Simulation summary

Task: estimate the rev-vdW-DF2 result for an ordered monolayer of the amine C6H7N (R-NH2 → RNH2*, R = phenyl) on clean copper (111) surface (5.21 molecules per nm², 2 per cell) (remark: not checked against measurements; not every molecule is bonded to the surface).
Answer: reaction energy per molecule relative to the uncoated surface and gas-phase molecules (negative = favorable) -0.67 eV and area-normalized reaction energy with respect to the uncoated substrate and the vapor (negative values favorable) -3.5 eV/nm²

Task: estimate the BEEF-vdW on rev-vdW-DF2 geometries result for an ordered monolayer of the phosphonic acid C4H11O3P (R-PO(OH)2 → RPO3H* + H*, R = butyl, H* on a surface anion) on bare monoclinic HfO2(001) (2.53 molecules per nm², 2 per cell) (remark: not checked against measurements; protons moved, so the layer isn't quite the equation's product; includes a rearrangement of the surface).
Answer: reaction energy per molecule relative to the uncoated surface and gas-phase molecules (negative = favorable) -3.06 eV

Task: estimate the r²SCAN+rVV10 on rev-vdW-DF2 geometries result for an ordered monolayer of the alkyne C12H5F17 (R-C≡CH → RCC* + ½ H2, R = 1H,1H,2H,2H-perfluorodecyl) on clean molybdenum (110) surface (3.58 molecules per nm², 1 per cell) (remark: not checked against measurements).
Answer: reaction energy per molecule relative to the uncoated surface and gas-phase molecules (negative = favorable) -4.57 eV and surface work function prior to functionalisation 4.76 eV

Task: estimate the rev-vdW-DF2 result for an ordered monolayer of the thiol C11H24OS (R-SH → RS* + H*, R = 11-hydroxyundecyl, H* on a surface anion) on adsorbate-free α-Al₂O₃(0001) (3.41 molecules per nm², 2 per cell) (remark: not checked against measurements).
Answer: reaction energy per molecule relative to the uncoated surface and gas-phase molecules (negative = favorable) -2.34 eV and area-normalized reaction energy with respect to the uncoated substrate and the vapor (negative values favorable) -8.0 eV/nm²

Q: What does r²SCAN+rVV10 on rev-vdW-DF2 geometries give for an ordered monolayer of the phosphonic acid C8H19O3P (R-PO(OH)2 → RPO3H* + ½ H2, R = octyl) on bare W(110) (4.72 molecules per nm², 1 per cell) (remark: not checked against measurements)?
A: The reaction energy per molecule relative to the uncoated surface and gas-phase molecules (negative = favorable) is -3.68 eV and the surface work function prior to functionalisation is 5.02 eV.